wurtzite aluminum nitride, Si replacing Al complexed with a N monovacancy, total magnetic moment 0 μB for q = +2 and 1 μB for q = +1
functional: r²SCAN
remark: the pair isn't bound at some charges; such values missed their lab check
reorganization energy in charge state +2, from the optimized geometry of charge state +1: 0.86 eV
Huang-Rhys parameter for charge state +2, from the relaxed geometry of charge state +1: 20
effective vibrational energy ħΩ of the charge +2 state along the +2/+1 configuration coordinate: 37 meV
reorganization energy in charge state +1, from the optimized geometry of charge state +2: 0.91 eV
Huang-Rhys parameter for charge state +1, from the relaxed geometry of charge state +2: 19
effective vibrational energy ħΩ of the charge +1 state along the +2/+1 configuration coordinate: 41 meV

InGaZnO4 quenched into the amorphous state at 3 K ps⁻¹, Ga atom (bonded to 4 O; 3.30 Å from the defect) at an O vacancy holding one H (charge +1; as H on metal; the missing O was bonded to 1 In, 1 Ga and 1 Zn; nearest metals Zn at 1.8 Å, In at 2.0 Å, Ga at 2.5 Å, Ga at 3.3 Å and In at 3.7 Å)
functional: LAK on r2SCAN geometries
remark: such values missed their lab check; a learned potential made the glass
⁷¹Ga quadrupole coupling C_Q (eQV_zz/h): 25.3 MHz

hydroxylated (-111) surface of monoclinic HfO2 (2.3 terminal OH/nm², 2.3 bridging OH/nm², 2.3 H2O/nm²), Ta atom (in C8H24N4Ta; bonded to 4 N, and to 2 O of the surface) of the adsorbed product of the step O-H* + Ta(NMe2)5 → O-Ta(NMe2)4* + HNMe2, θ = 0.76 nm⁻²
functional: PBEsol ΔSCF on r2SCAN+rVV10 geometries
remark: its lab check passed, but had no case like this; its calibration, in a metal, may not carry over; the product may have lower forms; less sure for a transition metal in a compound
binding energy Eb of the tantalum 4f7/2 level with respect to the vacuum level of the surface without adsorbates (calibrated to one measured line): 29.65 eV

amorphous multicomponent oxide with In, Ga and Zn cations in a mole ratio of 5:1:3, H atom (neighbours In at 1.77 Å (which has 4 O), In at 2.00 Å (5 O); nearest O at 2.24 and 2.40 Å) at interstitial H (charge -1; as H on metal; nearest metals In at 1.8 Å, In at 2.0 Å, Zn at 2.5 Å, Zn at 2.7 Å and In at 2.9 Å)
functional: r²SCAN
remark: such values missed their lab check, which had only other elements; a learned potential made the glass; usually not the lowest form at this charge
quadrupolar coupling C_Q(²H): 0.056 MHz
ηQ: 0.31

hexagonal tantalum mononitride in P-6m2, I hopping between interstitial positions, stable configuration: substitutional I on the N sublattice plus the ejected N atom
functional: RPBE on rescaled r2SCAN geometries
remark: not checked against measurements; the small cell strains the interstitial, raising its energy; the small cell strains the saddle, raising its energy; a lower path may have been missed
energy barrier to diffusion parallel to the (001) plane uncorrected for zero-point vibrations: 5.21 eV
activation energy for migration in the (001) plane including r2SCAN zero-point energy: 5.19 eV

Zn2SiO4 in non-crystalline form, reaction Si-O + NH3 → Si-NH2 + H-O of one molecule with one Si-O bond, Si–O bond length 1.63 Å (typical), attacked Si with 4 O neighbours, leaving O with 1 Si and 2 Zn neighbours at 124° and 129° to the bond, molecule absent
functional: r2SCAN+rVV10
remark: a learned potential made the glass
net atomic charge on the attacked Si (Bader): 3.22 e
atoms-in-molecules (AIM) net charge of the leaving oxygen: -1.48 e

(101)-oriented alpha-cristobalite SiO2 with 4.9 Q3 Si-OH surface sites per nm², band of the rock of CH3 bonded to N (mixed with the antisymmetric N-C stretch of CH3 bonded to N; the 2nd highest in wavenumber of 3 such; 8 modes per cell) at the reacting site after the step O-H* + Mo(NMe2)4 → O-Mo(NMe2)3* + HNMe2, slab model with a cell area of 1.6 nm²
functional: r2SCAN+rVV10
remark: not checked against measurements; the product may have lower forms
IIR per cell (E ⊥ surface): 47 km/mol

reaction Ru(CH2CHCH2)2(cod)* → Ru(cyclo[CCH2CH2CHCHCH2CH2CH])(CH2CHCH2)2* + H* on Ru(0001) precovered with 1.9 CH2CHCH2 per nm², 1.59 nm² cell, cod: 1,5-cyclooctadiene
functional: rev-vdW-DF2
remark: this method missed its lab check on clean surfaces' barriers; the barrier may be too high, as the path starts above the reactants' lowest state
energy barrier for the surface reaction from the adsorbed initial state: 1.31 eV
transition-state energy relative to that on the clean surface, both referenced to the gas phase: 0.79 eV

Te diffusion along the coincidence interface of Rh(111) with Al-terminated α-Al2O3(0001), domain-matched at 3:1 surface unit cells, 30° twist, Al2O3 carrying strains of -2.2% and -2.2%
functional: RPBE
remark: the same calculation in r2SCAN missed its lab check; an idealized interface; the cell's two interfaces act on each other across the thin layer
Q along [-101] (formation + migration): 1.75 eV
Q along [1-21] (formation + migration): 1.75 eV
activation energy in the easiest direction minus the bulk value: -1.16 eV
effective boundary activation energy with segregation, Qgb + E_seg, minus the bulk activation energy (lowest-Q direction): -2.03 eV

gas-phase silylation Pt(CH3)3Cp + SiH4 → Pt(SiH3)(CH3)2Cp + CH4
functional: ωB97X-D3(BJ)
bond length r(Pt–C) (reactant 1, reacting bond): 2.05 Å
Mayer's bond order for the reacting platinum-carbon bond in the first-listed reactant: 0.94
Hirshfeld atomic charge on platinum in reactant 1: 0.49 e
length of the reacting H–Si bond in the second reactant: 1.48 Å
Mayer bond order in reactant 2 of the H–Si bond involved in the reaction: 0.96

ordered Hf0.5Zr0.5O2 in Pc, Sr replacing Hf, polar orthorhombic phase, Hf and Zr in alternate (001) planes, charge -1, spin 1/2, about C1 symmetry, nucleus: Sr with 8 O at 2.32 to 3.06 Å, part of the defect, 2.34 Å from the atom with the most spin
functional: HSE06
remark: this charge is never the stable one
atomic f spin population ρf (PAW sphere): 0.003 electrons

rhombohedral PZT 50/50 in R3m, Pt replacing Ti, μi = μi(pure element) for every species
functional: rev-vdW-DF2 with HSE06 band edges
remark: not checked against measurements
energy of defect formation with the Fermi level at the gap centre: 8.05 eV
thermodynamically stable charge state at EF = E_VBM + Eg/2: 0.00 e